Computed values

Within r²SCAN, Ir (fcc) sigma-3 (112)[1-10] symmetric tilt grain boundary containing Ti (substituting on the most compressed Ir site, one solute atom per 0.72 nm²) (remark: this method missed its lab check) is found to have a segregation energy ΔE_seg from a bulk Ir substitutional site (negative if bound) of 0.20 eV.